{"formula": "V_SiH_3 complex near the SiO2/Si(001) interface (model 2)", "case": "2.7 Å deep in Si, measured from interface 1", "xc": "r²SCAN", "remark": "one site in one model; shallow levels aren't counted; includes a wider rearrangement of the stack", "stable charge with the Fermi level at the VBM of Si [e]": 1, "stable charge with the Fermi level at the CBM of Si [e]": 0.00}
{"formula": "interstitial H near the interface of ZrO2/SiO2 on Si(001)", "case": "0.4 Å into the amorphous ZrO2 from interface 2, the first interface of SiO2 with ZrO2, bonded to 1 O at charge +1, bonded to 2 Zr at charge -1", "xc": "TASK", "remark": "one site in one model; shallow levels aren't counted; includes a wider rearrangement of the stack; its depth differs with its charge", "stable charge with the Fermi level at the VBM of Si [e]": 1, "stable charge with the Fermi level at the CBM of Si [e]": -1}
{"formula": "O vacancy near an interface of the HfO2/SiO2/Si(001) stack", "case": "1.8 Å deep in a-HfO2, measured from interface 3, the 2nd SiO2/HfO2 interface, 3-fold Hf-coordinated site", "xc": "HISS", "remark": "one site in one model; shallow levels aren't counted; a lower structure may be missing", "stable charge with the Fermi level at the VBM of Si [e]": 2, "stable charge with the Fermi level at the CBM of Si [e]": 0.00}
{"formula": "Sb on Si's site near the interface of Si4O5N2 on Si(001)", "case": "1.2 Å into the amorphous Si4O5N2 from interface 2, at a site bonded to 1 N + 3 O", "xc": "HISS", "remark": "one site in one model; shallow levels aren't counted", "stable charge with the Fermi level at the VBM of Si [e]": 1, "stable charge with the Fermi level at the CBM of Si [e]": 0.00}